According to PBEsol, the band of the antisymmetric Hf-O stretch of OH bonded to Hf (one mode per cell) at the reacting site before the step Hf-O-H* + Hf(NMe2)4 → Hf-O-Hf(NMe2)3* + HNMe2 (earlier: HfCl4 binds at O-H and loses Cl as HCl, then H2O replaces the grafted group's Cl with OH, releasing HCl (three times)) on α-cristobalite SiO₂(101) with a single-silanol density of 4.9 nm⁻² (slab model with a cell area of 1.6 nm²) has an average interatomic distance in the bonds that stretch of 2.040 Å.